formula & case & functional & remark & result \\
\hline
CF$_2$/r-TiO$_2$(110) (clean) & coverage 0.87 × 10¹⁴ cm⁻², molecular state & r2SCAN+rVV10 & - & closest bonding distance of adsorbate C to surface Ti 2.21 Å; closest bonding distance of adsorbate C to surface O 1.40 Å; largest change in carbon-fluorine bond length on adsorption 0.059 Å \\
Ti(NEt2)4 adsorbed on bare C54-TiSi2(001) & coverage 0.64 × 10¹⁴ cm⁻², molecular state & r2SCAN+rVV10 & the thin slab distorts; the surface is metastable, as it has a lower form & closest bonding distance of adsorbate C to surface Ti 2.75 Å; largest change in carbon-hydrogen bond length on adsorption 0.024 Å; largest change in titanium-nitrogen bond length on adsorption 0.019 Å; largest change in carbon-nitrogen bond length on adsorption -0.013 Å \\
Cr(CO)$_6$/TiN(100) adsorption system with a bare substrate & coverage 0.86 × 10¹⁴ cm⁻², molecular state & vdW-DF2 & - & closest bonding distance of adsorbate C to surface Ti 2.20 Å \\
Ti(C$_6$H$_6$)$_2$(ads) on TiSi(210) (Si-term., b < c < a) & - & rev-vdW-DF2 & - & shortest interfacial C–Ti bond, adsorbate C to surface Ti 2.47 Å; maximum Ti–C bond distance in the adsorbate 2.28 Å; maximum C–C bond distance in the adsorbate 1.45 Å \\
CH$_3$C/Ti$_5$Si$_3$(0001) with mixed Si/Ti termination & - & rev-vdW-DF2 & the program warned about an electronic state & shortest interfacial C–Ti bond, adsorbate C to surface Ti 1.98 Å; shortest interfacial C–Si bond, adsorbate C to surface Si 2.21 Å; shortest interfacial H–Ti bond, adsorbate H to surface Ti 2.09 Å; carbon–carbon bond length in the adsorbate 1.50 Å; maximum C–H bond distance in the adsorbate 1.15 Å \\